Simulation summary

With r2SCAN on HSE06 geometries, we obtain for a Zn_Al-Zr_Al pair in corundum (Al2O3) (+1 charge state, S = 1/2, symmetry close to C1) a total net spin on aluminum atoms of -0.02 electrons, a total net spin on oxygen atoms of 0.98 electrons, a total net spin on zinc atoms of 0.04 electrons and a total net spin on zirconium atoms of 0.00 electrons.
Calculations on initially bare NbN(100) with 1.3 × 10¹⁴ N cm⁻² replaced by O (0.78 nm² surface cell) with RPBE//r2SCAN+rVV10 (remark: a rebuilt layer, which a real surface needn't reach) yield a WF of 3.72 eV and a Δφ vs. the unmodified surface of 0.72 eV.